Computed values

At the r²SCAN level, the (001) face of Mo3NiPt2 (space group No. 51) (slab: large) shows an adsorption energy of F by r2SCAN of -0.57 eV. At the r²SCAN level, KBa5BiZn3Ge5O19(O2) (space group No. 4) shows a calculated band gap of 3.0 eV. At the G0W0 from r²SCAN level, scheelite-type NH4IO4 (start: r²SCAN) shows a least direct gap by G0W0 from r2SCAN of 6.12 eV and an excess of the least direct gap over the band gap by G0W0 from r2SCAN of 0.00 eV. According to r²SCAN, Sc2Ni2In (space group No. 65) has a density of 6.16 g/cm³, an energy above competing phases of 6 meV/atom, a cohesive energy of 4.49 eV/atom and a states at Fermi level of 0.58 per eV per atom. According to r²SCAN+rVV10, the (103) surface of MgInGaTe4 (space group I-4) has a surface energy of 0.5 J/m2. At the r²SCAN level, niobium monosulfide (NbS) (space group No. 187) shows a magnetic moment of 0.0 μB/atom. According to r²SCAN, the (10-5) face of Mg3Zn7F20 (space group No. 10) has a surface energy of 0.6 J/m2. According to DD-RSH-CAM with spin-orbit coupling, Al2SbP (space group No. 122) has a calculated band gap of 1.8 eV. According to r²SCAN, GdBiV5O14(PO4) (space group No. 1) has a volume of 14 Å³/atom. According to r²SCAN+rVV10, the (321) face of Zn4Be12Se15 (space group No. 217) has a surface energy of 0.9 J/m2. According to HSE06+D3, NaLiCdGeS4 (space group No. 7) has a magnetic moment of 0.0 μB/atom. At the r²SCAN, against HSE06's band edges level, the Na_{i} defect in lanthanum oxyfluoride (LaOF) (space group No. 62) shows a defect's donor level, below the conduction-band bottom of 0.79 eV and a defect's deepest level, from the nearer band edge of 0.79 eV.